First-principles data

Calculations on the Mn–H complex (Mn_Ga–Hᵢ) in hexagonal gallium nitride (charge 0, spin 5/2, about C3v symmetry, nucleus: Ga with 4 N at 1.93 to 2.00 Å, 2.73 Å from the atom with the most spin, mean of 3 alike) with HSE06 yield a nuclear quadrupole coupling constant (NQCC) of gallium-69 of 11.9 MHz, an EFG asymmetry parameter η of 0.77, a Voronoi spin population of the atom of 0.005 electrons, a site-projected net spin of p character (PAW sphere) of -0.003 electrons and a d contribution to the site's PAW-sphere spin magnetisation of 0.005 electrons.
Calculations on a substrate-free layer, 1.68 nm thick, parallel to the (100) plane of palladium monosilicide (Pnma, No. 62) (slab of 24 atomic planes cleaved to leave Si 0.97 Å above the underlying Pd plane on each face, conduction along [001] at 300 K) with r²SCAN (remark: not checked against measurements) yield a ballistic conductance per unit width for a Fermi level shift of -0.2 eV of 7.53 G₀/nm, a ballistic conductance per unit width for a Fermi level shift of -0.1 eV of 8.45 G₀/nm, a ballistic conductance per unit width for a Fermi level shift of +0.1 eV of 6.96 G₀/nm and a ballistic conductance per unit width for a Fermi level shift of +0.2 eV of 6.34 G₀/nm.
Calculations on monoclinic (P21/c) ZrO2 with Ce on 6.25% of the cation sites (clamped to the polar phase's (001) plane at +3% biaxial strain, in its own lowest orientation, one quasi-random Zr30Ce2O64 cell) with LDA (remark: not checked against measurements) yield a total energy relative to the ferroelectric orthorhombic (Pca2_1) film of -92.1 meV per formula unit.
Calculations on the recoil ejection of H from the surface of Si(110) with one H on every top Si atom and 1.6 per nm² of further H added (H recoil perpendicular to and away from the surface, outermost site, 1 H–Si surface bond, cell area 1.25 nm², 0 K) with r2SCAN+rVV10 on r2SCAN geometries (remark: the same calculation in r2SCAN missed its lab check on differences between elements' cohesive energies) yield an unrelaxed removal energy of neutral H (all atoms fixed) of 3.65 eV.
With r2SCAN+rVV10, we obtain for the band of the C-H stretch of CH3 bonded to N (the 3rd highest in wavenumber of 3 such; 2 modes per cell) at the reacting site after the step SiMe3(NMe2) → SiMe3* + NMe2* on bare MgO(100) (1.4 nm² cell) (remark: not checked against measurements; the product may have lower forms) an IR band intensity per simulation cell (electric field along the surface normal) of 60 km/mol.
With ωB97X-D3(BJ), we obtain for gaseous Fe(CO)4(PF3)⁺ (doublet, cation of: tetracarbonyl(trifluorophosphine)iron) a centre-to-ligand Fe–C distance of 1.889 angstrom, a d(Fe–P) of 2.215 angstrom, a minimum C-Fe-C angle of 89 deg, a largest carbon–iron–carbon bond angle of 169 deg, a C-Fe-P bond angle (min.) of 95 deg and a largest carbon–iron–phosphorus bond angle of 96 deg.
Calculations on gaseous ZnH2 (name: zinc dihydride) with binary-encounter-Bethe (BEB) theory on G0W0 levels//ωB97X-D3(BJ) (remark: not checked against measurements) yield a total EI cross section (12 eV) of 0.186 Å², a total EI cross section (15 eV) of 0.781 Å², a total EI cross section (20 eV) of 1.70 Å², a total EI cross section (30 eV) of 2.93 Å², a total EI cross section (50 eV) of 3.86 Å² and a total EI cross section (70 eV) of 4.07 Å².
Calculations on the O atom (of those within 4 Å) whose 1s level changes most at interstitial H (charge -1) in amorphous In-Ga-O with In:Ga = 1:2 with r²SCAN (remark: such values missed their lab check; a learned potential made the glass; some sites include a lasting rearrangement of the glass; most sites probably have a lower form) yield a ¹⁷O C_Q magnitude (mean of the 4 sites with 2 In and 2 Ga neighbors) of 2.58 MHz and a ¹⁷O C_Q magnitude (mean of the 13 sites with 1 In and 2 Ga neighbors) of 4.91 MHz.